Simulation summary

When tetragonal Nb5Te4 (I4/m, No. 87) (uniaxially strained by +3% along [001], zero transverse strain) is calculated with r²SCAN, the uniaxial stress (tension positive) is -0.008 GPa.
We ran GGA-PBEsol on tetragonal HfScIr2 (P42/mmc, No. 131) (uniaxial strain ε = +2.4% along [100]) and found that its uniaxial stress (tension positive) is -0.057 GPa.
When tetragonal Ac2HfN2S2 (I4/mmm, No. 139) (uniaxial strain ε = +1.5% along [001]) is calculated with SevenNet-l3i5+D3(BJ) (machine-learned potential), the uniaxial stress (tension positive) is 3.281 GPa.
When cubic W3Au (Pm-3n, No. 223) (uniaxial strain ε = -1.6% along [111]) is calculated with r²SCAN, the uniaxial stress (tension positive) is -1.418 GPa.
When HfTe5 (Cmcm) (-4.5% uniaxial strain along [100], other dimensions held) is calculated with r²SCAN+D3(BJ), the uniaxial stress (tension positive) is -4.482 GPa.
When monoclinic Pd2AlSn (P21/c, No. 14) (uniaxially strained by -2.4% along [001], zero transverse strain) is calculated with r²SCAN, the uniaxial stress (tension positive) is -4.941 GPa.
We ran GGA-PBEsol on hexagonal MnB2 (P6/mmm, No. 191) (uniaxial strain ε = +1.2% along [0001]) and found that its uniaxial stress (tension positive) is 3.480 GPa.
We ran r²SCAN on tetragonal Ca5Au4Mg (P4/mmm, No. 123) (uniaxial strain ε = -2.4% along [001]) and found that its uniaxial stress (tension positive) is -0.975 GPa.
When monoclinic KLiZnO2 (C2/m, No. 12) (uniaxial strain ε = +2.4% along [001]) is calculated with GGA-PBEsol, the uniaxial stress (tension positive) is 2.444 GPa.
When hexagonal ScNiGa (P-62m, No. 189) (uniaxial strain ε = -3% along [1-100]) is calculated with GGA-PBEsol, the uniaxial stress (tension positive) is -3.806 GPa.
We ran r²SCAN on tetragonal Sc2Cu2Ga (P4/mbm, No. 127) (uniaxial strain ε = +1.2% along [110]) and found that its uniaxial stress (tension positive) is 1.298 GPa.
We ran HSE06 on rhombohedral Pb2CdSnTe4 (R3m, No. 160) (uniaxial strain ε = -0.5% along [0001]) and found that its uniaxial stress (tension positive) is -0.212 GPa.
When cubic C4H6AuF6N2P (Pa-3, No. 205) (uniaxial strain ε = +2% along [110]) is calculated with rVV10, the uniaxial stress (tension positive) is 0.342 GPa.
When PtSn4-type IrSn4 (uniaxial strain ε = +2% along [001]) is calculated with GGA-PBEsol, the uniaxial stress (tension positive) is 2.054 GPa.
We ran HSE06 on delafossite CuAlO2 (R-3m) (+3% uniaxial strain along [1-100], other dimensions held) (remark: doubtful: the result may have an error that comes from the set-up or the analysis) and found that its uniaxial stress (tension positive) is 7.910 GPa.
When tetragonal Co6PtPd (P4/mmm, No. 123) (uniaxial strain ε = +3.6% along [110]) is calculated with MACE-MPA-0 (machine-learned potential), the uniaxial stress (tension positive) is 8.325 GPa.
We ran r²SCAN+D3(BJ) on C7H6ClNO4S (P-1) (-1% uniaxial strain along [001]) and found that its uniaxial stress (tension positive) is -0.127 GPa.
We ran GGA-PBEsol on La3TiSb5 (P63/mcm) (-3% uniaxial strain along [11-20], other dimensions held) and found that its uniaxial stress (tension positive) is -4.106 GPa.
When tetragonal Al3Cu4 (I4/mmm, No. 139) (uniaxial strain ε = +0.5% along [001]) is calculated with GGA-PBEsol (remark: doubtful), the uniaxial stress (tension positive) is 0.743 GPa.